InGaZnO4, knocked-on oxygen atom, layered, Ga/Zn-ordered structure, axes b < a < c, bonded to 2 Ga and 2 Zn, 182-atom cell at 0 K, kicked along [0.08 1 0.03], 40° from pointing at a bonded neighbour, on a line that passes 0.6 Å from the O atom 3.2 Å ahead; r2SCAN molecular dynamics (remark: this method missed its lab check in oxides; may be off, as a trajectory didn't conserve energy well; may depend on the k-points and the cell's size; from the kinematics of one head-on collision with a free atom); minimum xenon ion kinetic energy to reach the recoil threshold for any stable defect 42.3 eV; threshold electron energy for any lasting knock-on damage 108 keV